Simulation summary

Compound & Space group & System & Theory & Remark & Result \\
\hline
clean (0001) surface of β-Si$_{3}$N$_{4}$ & - & surface Si atom (bonded to 3 N, and to C of the adsorbate; 0.2 Å below the adsorbate-free surface's top heavy atom; one of 3 alike) beside reacted AlEt3 (split into Al (on N) and 3 × C2H5 (on Si)), 0.67 nm⁻² coverage & r²SCAN ΔSCF on r²SCAN+rVV10 geometries & its lab check passed, but had no case like this; the surface is metastable, as it has a lower form; other products may be lower & core-level Si 2p3/2 binding energy (from the vacuum level of the adsorbate-free surface, calibrated to one measured line) 106.96 eV; core-level Si 2p3/2 binding-energy shift (relative to the substrate's own line) 0.15 eV; initial-state part of the Si 2p3/2 shift (relative to the substrate's own line) 0.18 eV; final-state (screening) part of the Si 2p3/2 shift (relative to the substrate's own line) -0.03 eV \\
F$_{2}$ on amorphous HfO$_{2}$ (6.7 F per nm²) & - & coverage 0.84 per nm², reacted: split into 2 × F (on Hf), 1 F-F bond opened & r²SCAN+rVV10 & not checked against measurements; one small patch, and a learned potential made the glass; the surface is metastable, as it has a lower form; other products may be lower & reactive adsorption energy from the gas (negative if exothermic) -4.02 eV \\
solid W(C5H4tBu)2Cl2 & - & molecular crystal, space group P21, hypothetical packing copied from the Mo analogue & r²SCAN-D4//rev-vdW-DF2 & the same calculation in rev-vdW-DF2 missed its lab check on differences between like compounds & static sublimation energy (no vibrations) 130.4 kJ/mol; sublimation enthalpy at 298 K 125.3 kJ/mol; D4 dispersion part of the static sublimation energy 76.3 kJ/mol \\
transition state of the gas-phase protolysis Pt(CH3)(cod)F + HF → Pt(cod)F2 + CH4 & - & singlet path; cod: 1,5-cyclooctadiene & ωB97X-D3(BJ) & - & H-C distance (forming bond) 1.29 Å; H-C Mayer bond order (forming bond) 0.56 \\
GaN & - & complex formed by zinc incorporated on the gallium sublattice and cadmium incorporated on the gallium sublattice, N↑ − N↓ equivalent to 2 μB at q = 0 and 1 μB at q = -1 & DFT-HSE06 & from an extrapolated curve; such values missed their lab check & relaxation energy (charge 0, from the geometry of charge -1) 0.30 eV; Huang Rhys factor (charge 0, from the geometry of charge -1) 7.5 \\
amorphous InGaZnO_x (In/Ga/Zn molar ratio 3/2/1) & - & Ga atom (bonded to 5 O; 3.75 Å from the defect) at interstitial H (charge -1; as H on metal; nearest metals Ga at 1.5 Å, In at 2.3 Å, Ga at 3.4 Å, Ga at 3.7 Å and Zn at 3.8 Å) & DFT-r2SCAN & not checked against measurements; a learned potential made the glass; usually not the lowest form at this charge; includes a lasting rearrangement of the glass; without the cell's charged background, about 0.2 eV higher per unit of positive charge; with the core hole its sign may differ & initial-state Ga 1s binding-energy shift (relative to its element's mean in the defect-free film) 0.25 eV; initial-state Ga 1s binding-energy shift (relative to the same atom without the defect) 0.06 eV \\
α-quartz SiO2 & P3221 & F on O's site next to Hf on Si's site, net spin 1 μB at charge 0 and 0 μB at charge -1, in a metastable form at charge 0 & HISS & one charge is never the lowest (negative U); it has rearranged away from the named sites; one vibration describes it poorly; other motions may carry the capture; such barriers missed their lab check, and real ones can be far lower & Marcus capture barrier (hole capture at charge -1) 0.53 eV \\
GaAs (F-43m) with Sc on 3.12% of the Ga sites (6.9×10²⁰ cm⁻³) & - & periodic array of neutral dopants, at the undoped r2SCAN lattice, site symmetry -43m & DFT-r2SCAN & not checked against measurements & mean nearest-neighbor distance of Sc 2.588 Å; displacement of Sc from the lattice site 0.00 Å; mean nearest-neighbor distance of the replaced atom in the undoped host 2.454 Å \\
one F atom replacing one O atom in amorphous In-Ga oxide (In:Ga atomic ratio 1:1) & - & O site originally coordinated by two Ga at 1.98 and 2.04 Å and two In at 2.16 and 2.54 Å & HSE06 (relaxed in HSE06) & a learned potential made the glass; not checked against measurements; one site in one model & Fermi level, counted upwards from the conduction band minimum, at which the ion takes two electrons and parts into a neutral O vacancy and a distant ion (charge +1) 0.82 eV \\
amorphous Ga-Zn-O with Ga:Zn = 1:2 & - & Zn atom (bonded to 4 O at 1.92 to 2.03 Å), defect-free, melt-quenched sample 4 & DFT-r2SCAN & such values missed their lab check; a learned potential made the glass; the sign means little, as η is near 1 & quadrupole coupling C_Q of ⁶⁷Zn 16.9 MHz; field-gradient asymmetry η 0.94 \\
amorphous Ga-Zn-O with Ga:Zn = 2:1 & - & O atom (bonded to 2 Ga and 1 Zn at 1.81 to 1.99 Å), defect-free, melt-quenched sample 4 & HSE06 on r²SCAN geometries & such values missed their lab check; a learned potential made the glass & quadrupole coupling C_Q of ¹⁷O 5.21 MHz \\
zinc-blende ZnSe & F-43m & Li on Zn's site, charge -1, atom: Zn with 4 Se at 2.41 to 2.47 Å, 4.0 Å from the defect & PBEsol ΔSCF on r²SCAN geometries & such values missed their lab check, which had only other elements & core-level Zn 2p binding-energy shift (relative to the perfect crystal) -0.36 eV \\
alpha-Al$_{2}$O$_{3}$ & R$\bar{3}$c, rhombohedral & complex formed by yttrium incorporated on the aluminum sublattice and carbon incorporated on the aluminum sublattice, charge -1, atom: C with 3 O at 1.47 to 1.52 Å and 1 Al at 2.07 Å, part of the defect & PBEsol ΔSCF on r²SCAN geometries & such values missed their lab check; less sure, as charge may have moved towards the hole & core-level C 1s binding-energy shift (relative to C on Al's site at charge +1) -4.18 eV \\
AlN & - & complex formed by an aluminum vacancy defect and zirconium incorporated on the aluminum sublattice, charge +1, spin 3/2, about Cs symmetry, nucleus: Zr with 5 N at 1.96 to 2.93 Å, part of the defect, 4.45 Å from the atom with the most spin & DD-PBE0 on HSE06 geometries & the ground state is unsure; the isotropic part lacks core polarization & axial ⁹¹Zr hyperfine coupling b (A∥ = a + 2b) -0.30 MHz \\
N_O with added H near the a-Al$_{2}$O$_{3}$/a-InGaZnO$_{4}$ interface & - & 2.7 angstroms inside the Al$_{2}$O$_{3}$ (amorphous) from interface 1 & TASK & one site in one model; a metastable level in HSE06; the passivant doesn't stay bonded at the defect; includes a wider rearrangement of the stack; the same calculation in HSE06 missed its lab check & transition level above valence band of amorphous InGaZnO4 (+3/+2) 1.09 eV \\
amorphous In-Ga oxide (In:Ga = 1:2) & - & O atom (bonded to 2 In and 2 Ga at 2.00 to 2.36 Å), defect-free, quenched sample 8 & HSE06 on r²SCAN geometries & such values missed their lab check; a learned potential made the glass & quadrupole coupling C_Q of ¹⁷O -2.91 MHz \\